Computed values

DFT (r2SCAN) gives rhombohedral BiMgIn2O6 in R3, no. 146 a splitting between the top valence band and the next same-spin band of 1.41 eV.